Computed values

PBEsol predicts that AlLiCl4 (P-42c) has a lowest zone-center optical phonon frequency (negative if imaginary) of 44.22 cm⁻¹.
vdW-DF2 gives Ga2CS (R3m) a lowest zone-center optical phonon frequency (negative if imaginary) of 94.16 cm⁻¹.
r²SCAN predicts that LaAu (Cmcm) (+1% biaxial strain in the (001) plane) has a lowest zone-center optical phonon frequency (negative if imaginary) of 58.37 cm⁻¹.
PBEsol predicts that Y3InN4 (I4/mmm) has a lowest zone-center optical phonon frequency (negative if imaginary) of 119.0 cm⁻¹.